Q: What does r²SCAN+rVV10 give for ordered Cs0.5Rb0.5CdBr0.5Cl2.5 in Pmc21, orthorhombic?
A: The density is 4.06 g/cm³, the energy above competing phases is 16 meV/atom and the cohesive energy is 2.98 eV/atom.